First-principles data

Task: estimate the r2SCAN with half a core hole result for an O atom (neighbours Ga at 1.84 Å (which has 4 O), Ga at 1.85 Å (4 O), In at 2.16 Å (5 O); 2.94 Å from the defect) at an O vacancy (charge 0; the missing O was bonded to 2 Ga and 1 Zn; nearest metals Zn at 1.4 Å, Ga at 1.7 Å, Ga at 2.8 Å, Ga at 3.6 Å and In at 3.7 Å) in reduced-density amorphous InGaZnO4 (ρ = 5.24 g cm⁻³) (broadening = 1 eV, energy calibrated to expt. ZnO peak) (remark: such values missed their lab check; a learned potential made the glass).
Answer: O K-edge absorption onset at a cross section of 0.25 Mb 532.53 eV, normalized first moment of the O K-edge XAS spectrum over 528–548 eV 539.00 eV, O K-edge NEXAFS peak position (1st of 2) 535.1 eV and position of the 2nd of 2 oxygen K-edge absorption peaks 538.0 eV

Task: estimate the rev-vdW-DF2//r2SCAN+rVV10 result for the reaction Ru(C6H6)(chd·H)* + H2 → RuH(C6H6)* + chd·H2 on amorphous SiO2 with 4.1 OH per nm², carrying the product of O-H* + Ru(C6H6)(chd) → O-Ru(C6H6)(chd·H)* (1.45 nm² cell) (remark: not checked against measurements; one patch of a glass that a learned potential made; the precursor's own reaction is doubtful; the reference surface relaxed to a lower form; the slab has a lower form).
Answer: reaction energy with the products still adsorbed, referenced to the separated reactants 0.50 eV, overall reaction energy, separated reactants to separated products 1.02 eV and desorption energy of the gaseous by-product 0.51 eV

Task: estimate the HSE06 ΔSCF on r2SCAN+rVV10 geometries result for an O atom (bonded to C, and to Hf of the surface; one of 2 alike) of intact adsorbed tricarbonyl(1,3-cyclohexadiene)ruthenium on hydroxylated monoclinic HfO2(-111) surface (2.3 terminal OH/nm², 2.3 bridging OH/nm²) (surface concentration Γ = 0.76 nm⁻²) (remark: its lab check passed, but had no case like this).
Answer: O 1s core-electron binding energy (CEBE) from the adsorbate-free substrate's vacuum level on a scale anchored to one measured line 539.07 eV and ΔBE(O 1s) vs. the substrate peak 3.87 eV